SiO2 layer on the (110) surface of silicon, Si atom (bonded to 1 H at 1.52 Å, 1 O at 1.72 Å and 3 Si at 2.36 to 2.43 Å; bonded to the added H; 0.5 Å into the Si from the interface) at interstitial H (charge -1; 0.1 Å into the Si from the interface) in a stack by r²SCAN ΔSCF on HSE06 geometries (remark: atoms' shifts narrowly missed their lab check; one small model of the interface; the frozen core made Si's shifts 12% too large in test molecules) -> Si 2p CLS vs. the average BE inside defect-free Si -0.09 eV